Simulation summary

| formula | system | method | mean bond length at Nd sites [Å] | ECN of O |
|---|---|---|---|---|
| polar Pca2₁ HfO2 containing Nd on 6.25% of cation sites together with compensating O-site vacancies on 1.56% of O sites | (111) epitaxial film, 0% biaxial strain, alloy modeled by one Hf30Nd2O63 SQS | r2SCAN+rVV10 | 2.345 | 3.3 |